Simulation summary

Q: What does r²SCAN give for tetragonal Ga7NiSr2 (P-4m2)?
A: The EFG V_zz (Sr) is -2.18 ×10²¹ V/m², the strontium electric field gradient (EFG) asymmetry parameter is 0.43, the magnitude of e²qQ/h at the Sr site is 16.1 MHz, the highest zero-field quadrupole resonance frequency of the Sr nuclei is 2.64 MHz, the EFG V_zz (Ni) is -0.87 ×10²¹ V/m² and the nickel electric field gradient (EFG) asymmetry parameter is 0.00.

Task: estimate the r2SCAN+U result for trigonal FeK3As2O6 (P-3m1).
Answer: mean atoms-in-molecules (AIM) basin volume for K 18.0 Å^3, mean atoms-in-molecules (AIM) basin volume for Fe 7.8 Å^3, mean atoms-in-molecules (AIM) basin volume for As 20.1 Å^3 and mean atoms-in-molecules (AIM) basin volume for O 14.2 Å^3

Task: estimate the r2SCAN+U result for triclinic NbMnF6 (P-1).
Answer: C11 22.3 GPa, C12 -7.4 GPa, C13 12.6 GPa, C22 30.7 GPa, C23 17.4 GPa and C33 56.4 GPa

Q: What does r²SCAN give for monoclinic Ga2Zn8Pt (C2/m)?
A: The D(E_F) is 0.24 per eV per atom.

Task: estimate the r²SCAN result for tetragonal IrRhFeW (I-4m2).
Answer: plasma frequency ω_p 5.71 eV, √⟨v_F²⟩ 5.81 ×10⁵ m/s, λ × ρ_0 9.40 ×10⁻¹⁶ Ω m², minimum plasma frequency 5.66 eV, maximum plasma energy ħω_p 5.83 eV and ρλ product along the best axis 9.36 ×10⁻¹⁶ Ω m²

Q: What does r2SCAN+rVV10 give for monoclinic BaTiS3 (barium titanium sulfide) (P2_1/m)?
A: The average net Bader charge per Ba atom is 1.53 e, the average net Bader charge per Ti atom is 1.80 e and the average net Bader charge per S atom is -1.11 e.

Q: What does HSE06 give for monoclinic VTlAsO6 (C2)?
A: The magnitude of the largest V magnetic moment within atomic spheres is 0.78 μB.

Task: estimate the r²SCAN result for Ti3Fe4P4 (Immm).
Answer: average net Bader charge per Ti atom 1.46 e, average net Bader charge per Fe atom 0.07 e and average net Bader charge per P atom -1.16 e